Computed values

According to DFT (PBEsol), the (001) facet of Ca2PN3 [Cmce] (16.8-Å-thick slab) has a calculated minimum direct band gap of 2.690 eV.

At the HSEsol level, Tl2Pd3Se4 [Fmmm] shows a calculated minimum direct band gap of 0.938 eV.